r2SCAN meta-GGA gives Ti2MoPtSi4 (Pm) a shortest distance from Mo to its first shell of neighbours of 2.506 Å and a longest distance from Mo to its first shell of neighbours of 2.750 Å. DFT (PBE) gives MoCrB8 (#12) a shortest distance from Mo to its first shell of neighbours of 2.177 Å and a longest distance from Mo to its first shell of neighbours of 2.312 Å.